Simulation summary

In vacancy near the In-terminated InP(001)/Al2O3 interface, d = 1.2 Å from interface 1 on the InP side, upper InP (001) face with cation termination contacting Al2O3, 2×O + 2×P coordination by r2SCAN meta-GGA (remark: one site in one model; one charge is only metastable; the same calculation in HSE06 missed its lab check) → Fermi level position above the InP VBM where the stable charge state changes between -1 and -2 1.34 eV, Fermi level position above the InP VBM where the stable charge state changes between -1 and -3 1.36 eV, Fermi level position above the InP VBM where the stable charge state changes between -2 and -3 1.37 eV